DFT results

Hf$_7$OsO$_{16}$ [Fm$\bar{3}$m, #225] by DFT (r2SCAN) → V/N 10.6 Å3/atom